Calculated properties

With r2SCAN on r2SCAN+rVV10 geometries, we obtain for a surface Mo atom (bonded to 10 Mo, and to 2 Cl of the adsorbate; 0.1 Å above the adsorbate-free surface's top heavy atom) beside the adsorbed product of the step MoCl3* → MoCl2* + Cl* (earlier: MoCl5 dissociates at its bond to Cl, then the fragment gives Cl to the face) on Mo(110) (clean surface) (adsorbed at an areal density of 0.89/nm²) (remark: the product may have lower forms) a ground-state QTAIM charge of Mo of 0.24 e and a Q_Bader of Mo (final state, incl. core-hole charge) of -0.17 e.